Computed values

Within PBEsol + Landauer transport, interstitial O at the asymmetric 35.4° grain boundary (1 -4 1)/(-11 -4 5) (Σ27) in fcc Ir (site ranked 3 of 123 from the most stable by a learned potential, 1.06 solute atoms per nm²) (remark: the same calculation in r2SCAN missed its lab check on pure metals' clean boundaries; the solute changed the boundary's structure) is found to have an excess specific resistance relative to the clean boundary of -0.001 fΩ m², a specific resistance of 0.610 fΩ m², a mean electron reflectance with the (1 -4 1) grain as the incident side of 55.9 %, a mean electron reflectance with the (-11 -4 5) grain as the incident side of 55.2 % and a G/A (Landauer) of 0.9112 ×10¹⁵ S/m².